Relaxed structures from a DFT study of the Ga vacancy at the Ga core of the Frank partial of vacancy type in GaAs (F-43m)

They can include metastable forms and reference structures, such as a clean host or a free molecule. Learned potentials proposed many of the starting structures, and made any amorphous part.

The defect in the dipole's cell (As308Ga307, charge -1), relaxed in r2SCAN:
615
Lattice="21.3215 -21.2769 -1.8854 20.0624 21.2769 1.9412 0 0 16.0337" pbc="T T T"
As 23.969 -11.869 0.05
Ga 26.287 -11.029 0.026
As 26.29 -8.573 0.029
Ga 21.694 -7.752 0.05
Ga 28.536 -7.601 -0.006
As 33.066 -7.424 0.039
Ga 7.866 -6.645 0.044
As 21.697 -5.31 0.049
As 28.524 -5.2 -0.003
Ga 23.994 -4.532 0.029
As 7.915 -4.173 0.032
Ga 30.532 -3.813 -0.011
Ga 10.277 -3.619 -0.031
Ga 3.357 -2.957 0.031
As 24.041 -2.104 0.008
Ga 26.306 -1.263 0.01
As 3.503 -0.47 0.043
As 19.108 -18.341 0.092
Ga 21.492 -17.577 0.094
As 21.583 -15.114 0.073
Ga 23.939 -14.331 0.06
Ga 16.938 -14.107 0.079
As 16.997 -11.64 0.071
Ga 19.341 -10.949 0.065
Ga 12.427 -10.41 0.078
As 19.373 -8.5 0.062
As 12.443 -7.953 0.09
Ga 14.81 -7.391 0.06
Ga 35.278 -6.243 0.057
As 14.844 -4.958 0.062
Ga 17.189 -4.325 0.068
As 35.283 -3.721 0.057
Ga 37.644 -2.845 0.057
As 17.243 -1.906 0.093
Ga 19.561 -1.172 0.075
Ga 12.698 -0.591 0.097
As 37.718 -0.351 0.051
Ga 29.525 -1.656 0.229
Ga 14.953 2.124 0.216
As 12.597 1.742 0.872
Ga 9.471 7.586 1.79
Ga 27.376 -4.346 1.949
As 27.645 -1.946 1.931
As 7.36 6.195 1.94
As 14.093 7.665 1.925
As 9.529 10.049 1.882
Ga 11.681 11.358 1.919
Ga 27.459 -14.276 2.036
As 27.473 -11.771 2.041
Ga 29.68 -10.595 2.022
As 29.747 -8.122 2.035
Ga 25.144 -7.756 2.033
Ga 31.876 -6.752 2.043
As 25.137 -5.312 2.033
As 31.895 -4.193 2.008
As 4.508 -3.837 2.033
Ga 6.896 -3.167 2.035
As 7.175 -0.651 2.024
As 34.063 -0.276 2.049
Ga 4.817 0.321 2.022
As 23.003 1.173 2.046
Ga 25.325 1.924 2.036
As 4.97 2.824 2.011
As 32.151 3.453 2.04
Ga 7.376 3.615 2.018
Ga 34.528 4.014 2.03
As 25.319 4.338 2.024
As 18.54 4.525 2.042
Ga 27.677 4.876 2.042
Ga 20.832 5.298 2.025
As 34.647 6.506 2.015
As 27.731 7.323 2.011
As 20.849 7.739 1.991
Ga 30.103 7.852 2.009
Ga 23.167 8.471 1.997
Ga 16.341 8.589 1.962
As 30.122 10.313 1.999
As 23.191 10.917 1.982
As 16.31 11.031 1.95
Ga 25.532 11.592 1.989
Ga 18.617 11.867 1.964
As 25.565 14.044 1.978
As 18.64 14.323 1.956
Ga 20.981 15.104 1.966
As 21.05 17.564 1.959
As 22.682 -18.403 2.104
Ga 17.935 -17.492 2.096
As 25.119 -15.139 2.067
As 18.062 -15.012 2.082
Ga 20.421 -14.275 2.079
As 20.478 -11.812 2.068
As 13.545 -11.342 2.072
Ga 22.812 -11.038 2.056
Ga 15.895 -10.718 2.075
As 22.837 -8.583 2.052
As 15.92 -8.266 2.075
As 8.958 -7.573 2.055
Ga 18.267 -7.619 2.068
Ga 11.307 -6.968 2.064
As 18.293 -5.183 2.072
As 11.322 -4.482 2.07
Ga 20.608 -4.448 2.061
Ga 13.73 -4.113 2.067
Ga 34.094 -2.862 2.059
As 20.697 -2.014 2.068
As 13.701 -1.717 2.076
Ga 23.016 -1.257 2.062
Ga 16.079 -1.072 2.081
Ga 38.96 0.455 2.052
As 16.256 1.32 2.091
Ga 18.526 2.094 2.063
Ga 13.994 5.271 2.127
Ga 31.786 0.968 2.203
As 11.569 4.755 2.538
As 12.743 1.503 3.386
As 10.849 6.896 3.663
Ga 12.897 8.293 3.906
As 12.891 10.727 3.925
As 15.151 14.257 3.946
As 17.51 17.601 3.948
As 19.979 20.879 3.949
Ga 26.281 -11.009 4.045
As 26.29 -8.54 4.046
As 12.445 -7.943 4.045
Ga 28.515 -7.495 4.027
As 33.07 -7.441 4.042
As 28.44 -5.055 4.036
Ga 24.022 -4.511 4.047
Ga 30.638 -4.055 4.044
Ga 3.358 -2.959 4.029
Ga 26.516 -1.227 4.042
As 3.507 -0.474 4.001
Ga 1.169 0.4 3.997
Ga 35.374 0.506 4.037
As 26.453 1.148 4.047
Ga 21.873 2.01 4.048
Ga 15.042 2.116 4.027
As 8.554 2.618 4.046
As 35.623 3.041 4.035
Ga 3.749 3.658 3.997
As 28.775 3.984 4.035
As 21.92 4.446 4.034
Ga 31.133 4.476 4.041
Ga 24.234 5.173 4.038
Ga 17.435 5.348 4.044
As 31.206 6.933 4.019
Ga 33.57 7.471 4.021
As 24.278 7.608 3.999
As 17.442 7.782 3.986
Ga 26.622 8.253 3.987
Ga 19.741 8.584 3.996
As 26.645 10.692 3.987
As 19.752 11.034 3.975
Ga 29.016 11.24 4.001
Ga 15.135 11.78 3.953
Ga 22.08 11.793 3.983
As 22.123 14.251 3.973
Ga 24.477 14.964 3.983
Ga 17.472 15.133 3.958
Ga 19.878 18.402 3.958
As 19.111 -18.34 4.104
Ga 21.495 -17.578 4.109
As 21.584 -15.113 4.086
Ga 23.939 -14.328 4.075
Ga 16.939 -14.109 4.083
As 23.967 -11.861 4.063
As 17 -11.641 4.076
Ga 19.345 -10.946 4.073
Ga 12.432 -10.4 4.06
As 19.382 -8.495 4.07
Ga 21.705 -7.744 4.059
Ga 14.808 -7.372 4.085
Ga 7.859 -6.641 4.059
Ga 35.28 -6.247 4.058
As 21.722 -5.299 4.06
As 14.835 -4.934 4.094
Ga 17.185 -4.323 4.076
As 7.9 -4.166 4.064
As 35.292 -3.724 4.05
Ga 37.652 -2.843 4.065
As 24.192 -2.087 4.05
As 17.241 -1.903 4.065
Ga 19.557 -1.168 4.054
Ga 12.705 -0.783 4.134
As 37.728 -0.35 4.056
As 30.547 0.017 4.063
Ga 8.248 0.114 4.148
As 19.567 1.264 4.09
As 15.171 4.511 4.086
Ga 10.267 -3.643 4.176
Ga 11.027 3.098 4.251
Ga 28.772 1.618 4.739
As 10.35 -1.223 4.815
Ga 9.557 7.343 5.787
As 9.597 9.897 5.832
Ga 31.892 0.835 5.925
As 7.348 6.157 5.901
As 13.995 7.535 5.938
Ga 11.684 11.333 5.925
Ga 27.493 -14.298 6.047
As 27.487 -11.788 6.035
Ga 29.71 -10.639 5.95
As 29.759 -8.151 6
Ga 31.875 -6.755 6.037
As 4.471 -3.852 6.042
Ga 34.112 -2.885 6.049
Ga 22.993 -1.268 6.035
Ga 4.668 0.342 6.031
As 22.964 1.161 6.044
Ga 25.257 1.887 6.033
As 4.953 2.826 6
As 32.154 3.39 6.018
Ga 7.376 3.607 6.018
Ga 34.516 4.009 6.034
As 25.351 4.321 6.022
Ga 27.698 4.987 5.99
Ga 20.816 5.287 6.038
As 34.648 6.501 6.026
As 27.72 7.401 5.997
As 20.862 7.731 5.996
Ga 30.105 7.869 6.017
Ga 16.254 8.521 5.979
Ga 23.177 8.471 5.999
As 30.128 10.325 6.009
As 23.192 10.915 5.988
As 16.286 10.985 5.961
Ga 25.538 11.573 5.995
Ga 18.597 11.845 5.974
As 25.564 14.03 5.99
As 18.632 14.308 5.964
Ga 20.974 15.096 5.972
As 21.048 17.559 5.963
As 22.694 -18.402 6.117
Ga 17.932 -17.491 6.105
As 25.138 -15.14 6.076
As 18.058 -15.01 6.091
Ga 20.417 -14.274 6.087
As 20.475 -11.811 6.078
As 13.533 -11.325 6.078
Ga 22.808 -11.036 6.068
Ga 15.892 -10.733 6.079
As 22.836 -8.58 6.066
As 15.921 -8.287 6.076
Ga 25.141 -7.751 6.057
As 8.971 -7.58 6.062
Ga 18.264 -7.625 6.074
Ga 11.355 -7.096 6.077
As 25.137 -5.307 6.06
As 18.289 -5.19 6.075
As 11.408 -4.666 6.084
Ga 20.604 -4.455 6.063
Ga 27.376 -4.338 6.12
As 31.896 -4.194 6.079
Ga 13.742 -4.01 6.1
Ga 6.837 -3.168 6.065
As 20.669 -2.022 6.058
As 27.671 -1.943 6.142
As 13.851 -1.564 6.142
Ga 16.2 -1.03 6.085
As 6.925 -0.635 6.084
As 34.143 -0.31 6.054
Ga 38.97 0.455 6.063
As 16.056 1.374 6.133
Ga 18.393 2.109 6.077
As 18.511 4.536 6.068
Ga 13.899 5.085 6.072
As 12.108 3.443 6.383
Ga 28.635 1.776 7.226
As 10.38 -1.187 7.341
As 10.706 6.874 7.841
Ga 29.526 -1.669 7.904
Ga 12.831 8.215 7.934
As 12.875 10.678 7.932
Ga 26.286 -11.03 8.048
Ga 28.535 -7.604 8.038
As 33.067 -7.426 8.043
As 7.915 -4.173 8.049
Ga 10.277 -3.619 7.985
Ga 3.358 -2.957 8.048
Ga 26.308 -1.261 8.042
Ga 8.334 0.21 7.963
Ga 1.167 0.401 8.038
As 30.578 0.488 8.009
As 26.41 1.128 8.036
As 19.573 1.259 8.048
Ga 21.877 2.008 8.046
As 8.586 2.827 8.045
As 35.618 3.043 8.041
Ga 3.77 3.659 8.006
As 28.738 4.075 7.998
As 21.929 4.444 8.035
Ga 31.125 4.45 8.006
Ga 24.239 5.177 8.007
As 31.207 6.917 8.017
Ga 33.564 7.482 8.023
As 24.275 7.61 8.008
As 17.45 7.782 7.98
Ga 26.622 8.239 8.017
Ga 19.747 8.582 7.989
As 26.643 10.681 8.006
As 19.753 11.03 7.98
Ga 29.011 11.238 8.011
Ga 15.115 11.765 7.956
Ga 22.079 11.788 7.988
As 22.114 14.244 7.98
As 15.145 14.251 7.95
Ga 24.464 14.953 7.987
Ga 17.469 15.131 7.964
As 17.512 17.602 7.958
Ga 19.885 18.404 7.967
As 20.004 20.882 7.959
As 19.107 -18.342 8.111
Ga 21.492 -17.577 8.112
As 21.582 -15.114 8.09
Ga 23.938 -14.332 8.078
Ga 16.939 -14.107 8.095
As 23.968 -11.869 8.067
As 16.996 -11.64 8.087
Ga 19.341 -10.949 8.082
Ga 12.427 -10.411 8.094
As 26.288 -8.575 8.052
As 19.373 -8.5 8.08
As 12.443 -7.954 8.106
Ga 21.693 -7.751 8.071
Ga 14.81 -7.391 8.076
Ga 7.866 -6.645 8.061
Ga 35.279 -6.244 8.064
As 21.698 -5.31 8.072
As 28.522 -5.205 8.06
As 14.843 -4.958 8.077
Ga 23.995 -4.531 8.067
Ga 17.189 -4.325 8.081
Ga 30.534 -3.828 8.095
As 35.285 -3.723 8.066
Ga 37.646 -2.845 8.074
As 24.044 -2.104 8.08
As 17.243 -1.906 8.101
Ga 19.561 -1.172 8.075
Ga 12.698 -0.591 8.11
As 3.502 -0.47 8.061
As 37.723 -0.351 8.07
Ga 35.369 0.513 8.064
As 15.111 4.527 8.116
Ga 17.39 5.351 8.076
Ga 14.953 2.123 8.231
Ga 10.73 4.365 8.159
As 12.597 1.742 8.886
Ga 9.472 7.587 9.797
As 14.093 7.665 9.939
As 9.53 10.049 9.885
Ga 11.682 11.357 9.921
Ga 29.689 -10.614 10.033
As 4.508 -3.839 10.05
As 27.715 -1.938 10.049
As 7.176 -0.651 10.04
Ga 4.818 0.32 10.038
Ga 31.859 0.964 10.045
Ga 25.31 1.944 10.037
As 4.97 2.824 10.027
As 32.152 3.454 10.037
Ga 7.376 3.615 10.033
Ga 34.532 4.018 10.043
As 25.303 4.352 10.036
Ga 27.656 4.898 10.021
Ga 20.831 5.3 10.036
As 7.361 6.195 9.953
As 34.647 6.508 10.031
As 27.729 7.338 10.015
As 20.849 7.74 10.006
Ga 30.105 7.847 10.022
Ga 23.167 8.473 10.008
Ga 16.342 8.588 9.978
As 30.123 10.309 10.016
As 23.191 10.918 9.996
As 16.31 11.031 9.966
Ga 25.534 11.589 9.999
Ga 18.618 11.866 9.98
As 25.565 14.041 9.992
As 18.641 14.323 9.972
Ga 20.981 15.103 9.983
As 21.05 17.564 9.977
As 22.682 -18.405 10.121
Ga 17.933 -17.494 10.113
As 25.119 -15.143 10.084
As 18.06 -15.014 10.099
Ga 20.419 -14.277 10.096
Ga 27.46 -14.282 10.052
As 20.476 -11.813 10.085
As 27.475 -11.781 10.057
As 13.542 -11.344 10.088
Ga 22.812 -11.04 10.074
Ga 15.893 -10.721 10.091
As 22.838 -8.583 10.071
As 15.916 -8.27 10.092
As 29.767 -8.156 10.051
Ga 25.147 -7.754 10.059
As 8.958 -7.574 10.072
Ga 18.262 -7.623 10.085
Ga 11.307 -6.968 10.081
Ga 31.894 -6.764 10.061
As 25.15 -5.307 10.06
As 18.285 -5.186 10.088
As 11.321 -4.483 10.086
Ga 20.598 -4.451 10.078
Ga 27.41 -4.361 10.054
As 31.898 -4.263 10.063
Ga 13.729 -4.113 10.083
Ga 6.896 -3.167 10.051
Ga 34.064 -2.92 10.068
As 20.655 -2.015 10.085
As 13.698 -1.717 10.089
Ga 22.954 -1.245 10.076
Ga 16.075 -1.072 10.091
As 34.075 -0.306 10.062
Ga 38.957 0.455 10.073
As 22.99 1.181 10.06
As 16.254 1.32 10.106
Ga 18.524 2.094 10.073
As 18.539 4.525 10.057
Ga 13.995 5.271 10.142
As 11.569 4.758 10.552
As 12.744 1.505 11.402
As 10.847 6.898 11.676
Ga 12.896 8.295 11.919
As 12.888 10.73 11.935
Ga 28.513 -7.573 12.043
Ga 3.358 -2.961 12.045
Ga 29.497 -1.696 12.046
As 3.507 -0.475 12.018
Ga 1.169 0.398 12.014
Ga 15.042 2.118 12.043
Ga 3.749 3.656 12.014
As 31.208 6.92 12.035
Ga 33.569 7.47 12.038
As 24.274 7.618 12.015
As 17.441 7.783 12.003
Ga 26.618 8.259 11.999
Ga 19.741 8.583 12.013
As 26.645 10.697 12.001
As 19.752 11.033 11.992
Ga 29.018 11.24 12.017
Ga 15.132 11.781 11.967
Ga 22.08 11.792 11.999
As 22.123 14.25 11.99
As 15.149 14.258 11.958
Ga 24.478 14.961 11.999
Ga 17.469 15.132 11.973
As 17.508 17.601 11.967
Ga 19.876 18.401 11.976
As 19.977 20.878 11.968
As 19.108 -18.343 12.121
Ga 21.493 -17.582 12.125
As 21.58 -15.118 12.103
Ga 23.935 -14.338 12.092
Ga 16.937 -14.112 12.101
As 23.961 -11.873 12.08
As 16.996 -11.645 12.093
Ga 19.341 -10.951 12.09
Ga 26.274 -11.032 12.062
Ga 12.433 -10.4 12.078
As 26.281 -8.575 12.063
As 19.374 -8.501 12.086
As 12.443 -7.943 12.062
Ga 21.697 -7.752 12.076
As 33.077 -7.458 12.061
Ga 14.806 -7.373 12.102
Ga 7.859 -6.641 12.076
Ga 35.279 -6.254 12.075
As 21.704 -5.31 12.077
As 28.505 -5.181 12.053
As 14.83 -4.935 12.111
Ga 24.004 -4.536 12.064
Ga 17.179 -4.324 12.093
As 7.9 -4.166 12.08
Ga 30.551 -3.85 12.056
As 35.287 -3.731 12.069
Ga 37.643 -2.847 12.082
As 24.078 -2.106 12.066
As 17.219 -1.904 12.082
Ga 26.358 -1.256 12.061
Ga 19.526 -1.163 12.07
As 37.715 -0.352 12.075
As 30.535 0.482 12.069
Ga 35.358 0.509 12.061
As 26.391 1.133 12.057
As 19.556 1.268 12.105
Ga 21.859 2.02 12.06
As 8.555 2.618 12.062
As 35.616 3.042 12.052
As 28.734 4.096 12.056
As 15.17 4.512 12.103
As 21.915 4.454 12.05
Ga 31.122 4.456 12.057
Ga 24.226 5.187 12.054
Ga 17.436 5.348 12.061
Ga 10.268 -3.643 12.193
Ga 12.707 -0.782 12.152
Ga 8.25 0.114 12.165
Ga 11.028 3.101 12.266
As 10.352 -1.222 12.833
Ga 28.607 1.804 12.824
Ga 9.559 7.336 13.804
As 9.601 9.883 13.849
As 7.349 6.153 13.918
Ga 11.686 11.325 13.943
Ga 29.718 -10.657 13.973
As 29.779 -8.183 14.016
Ga 27.407 -4.353 14.047
Ga 4.669 0.341 14.047
Ga 25.222 1.906 14.047
As 4.953 2.824 14.017
Ga 7.376 3.605 14.035
As 25.34 4.336 14.04
Ga 27.674 5.043 14.038
As 34.644 6.5 14.045
As 27.712 7.443 14.027
As 13.991 7.54 13.955
As 20.861 7.732 14.015
Ga 30.108 7.867 14.035
Ga 16.252 8.522 13.996
Ga 23.176 8.473 14.021
As 30.13 10.324 14.025
As 23.192 10.917 14.007
As 16.282 10.986 13.979
Ga 25.538 11.572 14.014
Ga 18.594 11.844 13.991
As 25.564 14.029 14.007
As 18.629 14.307 13.981
Ga 20.972 15.095 13.989
As 21.047 17.558 13.98
As 22.694 -18.403 14.132
Ga 17.93 -17.492 14.121
As 25.137 -15.144 14.093
As 18.057 -15.011 14.108
Ga 20.416 -14.275 14.104
Ga 27.494 -14.303 14.065
As 20.475 -11.812 14.095
As 27.49 -11.797 14.052
As 13.532 -11.325 14.096
Ga 22.809 -11.037 14.084
Ga 15.891 -10.735 14.097
As 22.837 -8.58 14.08
As 15.917 -8.289 14.094
Ga 25.145 -7.749 14.065
As 8.971 -7.579 14.078
Ga 18.26 -7.628 14.091
Ga 11.355 -7.096 14.094
Ga 31.891 -6.758 14.053
As 25.149 -5.303 14.066
As 18.281 -5.194 14.093
As 11.407 -4.666 14.101
Ga 20.593 -4.458 14.079
As 31.895 -4.253 14.056
Ga 13.742 -4.01 14.119
As 4.472 -3.853 14.059
Ga 6.837 -3.168 14.081
Ga 34.078 -2.936 14.073
As 20.625 -2.024 14.074
As 27.73 -1.935 14.053
Ga 22.929 -1.257 14.052
Ga 16.198 -1.029 14.11
As 6.926 -0.635 14.101
As 34.127 -0.335 14.076
Ga 38.965 0.452 14.079
Ga 31.912 0.848 14.09
As 22.936 1.17 14.061
Ga 18.391 2.11 14.097
As 32.149 3.394 14.055
Ga 34.518 4.009 14.056
As 18.511 4.537 14.087
Ga 13.898 5.089 14.089
Ga 20.816 5.289 14.06
As 13.849 -1.564 14.162
As 16.055 1.375 14.151
As 12.107 3.447 14.4
Ga 28.609 1.792 15.299
As 10.379 -1.187 15.36
As 10.704 6.876 15.864
Ga 8.334 0.21 15.981
As 26.381 1.126 16.033
Ga 3.769 3.657 16.022
As 28.731 4.098 16.024
Ga 24.24 5.176 16.038
As 31.206 6.918 16.039
Ga 33.563 7.482 16.044
As 24.274 7.61 16.031
As 17.448 7.783 15.998
Ga 12.829 8.217 15.956
Ga 19.746 8.582 16.008
As 12.871 10.681 15.958
As 26.642 10.688 16.031
As 19.751 11.031 15.997
Ga 29.011 11.239 16.027
Ga 15.112 11.766 15.976
Ga 22.078 11.788 16.007
As 22.114 14.244 15.997
As 15.142 14.252 15.973
Ga 24.464 14.952 16.004
Ga 17.466 15.13 15.982
As 17.51 17.601 15.974
Ga 19.883 18.404 15.983
As 20.001 20.881 15.974
Ga 1.167 0.4 16.053
As 30.545 0.517 16.117
Ga 35.361 0.51 16.092
As 19.571 1.259 16.071
Ga 21.874 2.009 16.076
As 8.586 2.827 16.063
As 35.617 3.041 16.06
As 21.93 4.445 16.058
As 15.11 4.529 16.133
Ga 31.121 4.451 16.052
Ga 17.389 5.352 16.096
Ga 26.619 8.248 16.056
Ga 10.73 4.367 16.179
